At the a collision-limit estimate on ωB97M(2)//PBE0-D3(BJ) level, the gas-phase reaction W(C6H6)(CO)3 → W(CO)3 + C6H6 (remark: not checked against measurements) shows a log10 of an upper bound on the high-pressure rate constant in s⁻¹ (200 °C) of -21.1, a log10 of an upper bound on the high-pressure rate constant in s⁻¹ (300 °C) of -14.1 and a log10 of an upper bound on the high-pressure rate constant in s⁻¹ (400 °C) of -9.3.
At the a collision-limit estimate on r2SCAN-D4//PBE0-D3(BJ) level, the gas-phase reaction TeH(OH) → TeH + OH (remark: not checked against measurements; spin-orbit coupling is treated only roughly) shows a log10 of an upper bound on the high-pressure rate constant in s⁻¹ (200 °C) of -10.1, a log10 of an upper bound on the high-pressure rate constant in s⁻¹ (300 °C) of -5.5 and a log10 of an upper bound on the high-pressure rate constant in s⁻¹ (400 °C) of -2.3.
According to a collision-limit estimate on r2SCAN-D4//PBE0-D3(BJ), the gas-phase reaction TaF4(OtBu) → TaF3(OtBu) + F (remark: not checked against measurements) has a log10 of an upper bound on the high-pressure rate constant in s⁻¹ (200 °C) of -47.1, a log10 of an upper bound on the high-pressure rate constant in s⁻¹ (300 °C) of -35.7 and a log10 of an upper bound on the high-pressure rate constant in s⁻¹ (400 °C) of -27.7.
At the a collision-limit estimate on PBE0-D3(BJ) level, the gas-phase reaction ScCp2(OMe) → ScCp2 + OMe (remark: not checked against measurements) shows a log10 of an upper bound on the high-pressure rate constant in s⁻¹ (200 °C) of -26.6, a log10 of an upper bound on the high-pressure rate constant in s⁻¹ (300 °C) of -18.7 and a log10 of an upper bound on the high-pressure rate constant in s⁻¹ (400 °C) of -13.1.
According to a collision-limit estimate on ωB97M-V//PBE0-D3(BJ), the gas-phase reaction AuMe3(PH3) → AuMe3 + PH3 (remark: not checked against measurements) has a log10 of an upper bound on the high-pressure rate constant in s⁻¹ (200 °C) of 5.0, a log10 of an upper bound on the high-pressure rate constant in s⁻¹ (300 °C) of 7.2 and a log10 of an upper bound on the high-pressure rate constant in s⁻¹ (400 °C) of 8.7.
At the a collision-limit estimate on ωB97M(2)//PBE0-D3(BJ) level, the gas-phase reaction BiMe2(NEtMe) → BiMe2 + NEtMe (remark: not checked against measurements) shows a log10 of an upper bound on the high-pressure rate constant in s⁻¹ (200 °C) of -0.6, a log10 of an upper bound on the high-pressure rate constant in s⁻¹ (300 °C) of 2.9 and a log10 of an upper bound on the high-pressure rate constant in s⁻¹ (400 °C) of 5.3.
At the a collision-limit estimate on CCSD(T)//PBE0-D3(BJ) level, the gas-phase reaction PtBr3 → PtBr2 + Br (remark: not checked against measurements; spin-orbit coupling is treated only roughly; the program warned about an electronic state) shows a log10 of an upper bound on the high-pressure rate constant in s⁻¹ (200 °C) of -2.4, a log10 of an upper bound on the high-pressure rate constant in s⁻¹ (300 °C) of 0.7 and a log10 of an upper bound on the high-pressure rate constant in s⁻¹ (400 °C) of 2.8.
According to a collision-limit estimate on CCSD(T)//PBE0-D3(BJ), the gas-phase reaction GaMe2(OiPr) → GaMe2 + OiPr (remark: not checked against measurements) has a log10 of an upper bound on the high-pressure rate constant in s⁻¹ (200 °C) of -26.9, a log10 of an upper bound on the high-pressure rate constant in s⁻¹ (300 °C) of -18.8 and a log10 of an upper bound on the high-pressure rate constant in s⁻¹ (400 °C) of -13.2.